{"formula": "Ga5Sb4Bi", "sg": "Cm", "xc": "PET-OMat-S (machine-learned potential)", "Hill-averaged shear modulus G_H [GPa]": 26.74, "Young's modulus (Voigt–Reuss–Hill average) [GPa]": 65.87, "Poisson's ratio (Voigt–Reuss–Hill average)": 0.232, "v_L (polycrystal) [km/s]": 3.684, "v_t (polycrystal) [km/s]": 2.176, "Debye temperature from elastic wave velocities [K]": 229.2}
{"formula": "SnTaBa2O6", "sg": "P4/mmm, no. 123", "xc": "SevenNet-0 (machine-learned potential)", "Hill-averaged shear modulus G_H [GPa]": 68.13, "Young's modulus (Voigt–Reuss–Hill average) [GPa]": 165.0, "C11 [GPa]": 233.3, "C12 [GPa]": 59.55, "C13 [GPa]": 35.69, "C33 [GPa]": 152.1}